formula & symmetry & theory & remark & V/N [Å³ per atom] \\
\hline
BaScSi & P4/nmm & DFT (r2SCAN) & - & 29.2 \\
VPt$_8$ & I4/mmm & DFT (PBEsol) & - & 14.7 \\
SrCa$_5$O$_6$ & C2/m & DFT (PBEsol) & - & 14.2 \\
Mg$_3$La$_2$YZn$_6$In$_3$ & F222 & MACE-MPA-0 (machine-learned potential) & - & 22.4 \\
CuBSSe & I212121 & SOGGA & - & 14.9 \\
Al8P5As3 & Pm & MACE-MPA-0 (machine-learned potential) & - & 21.6 \\
Li$_2$MgSnS$_4$ & Pc & DFT (PBEsol) & - & 22.1 \\
Ru$_4$Pd$_4$SbAs$_3$ & P$\bar{4}$3m & DFT (PBEsol) & - & 16.2 \\
SrCoRh$_4$P$_2$ & Immm & PET-OMat-S (machine-learned potential) & - & 15.4 \\
Ta$_2$Cu$_3$Ga & P2/m & DFT (PBEsol) & doubtful: it relaxed to a cell whose proportions differ from the given one's by over 8% & 14.2 \\
Cs3Ag3As2 & R-3m & hybrid DFT (HSE06) & - & 34.0 \\
Sr$_3$NiAu & C2/m & r2SCAN+rVV10 & - & 33.9 \\
Ir2Co3PtAl2 & Pmmm & MACE-MPA-0 (machine-learned potential) & - & 13.1 \\
ZrTiV4Ge4 & P4/m & PET-OMat-S (machine-learned potential) & - & 15.4 \\
WIr$_2$Al & P4/mmm & hybrid DFT (HSE06) & - & 14.0 \\
BaCa$_2$Ti$_3$F$_{18}$ & Immm & PET-MAD-S 1.6 (machine-learned potential) & - & 19.1 \\
GeSi$_5$ & Pmn2$_1$ & PET-OMAD-S (machine-learned potential) & - & 20.4 \\
V$_2$RhGa & I4/mmm & PET-OMat-S (machine-learned potential) & - & 13.7 \\
Ba3Pd2Zn4 & C2/m & DFT (r2SCAN) & - & 27.2 \\
Co2Ni3 & I4/mmm & DFT (r2SCAN) & - & 10.6 \\
Ni$_2$Al$_3$ & I4/mmm & DFT (r2SCAN) & - & 12.4 \\
ZrTiGe & P$\bar{6}$2m & DFT (PBEsol) & - & 18.2 \\
PtZn$_7$Ag & Fmm2 & DFT (PBEsol) & - & 14.2 \\
BaRa3F8 & Pm-3m & HISS & - & 21.2 \\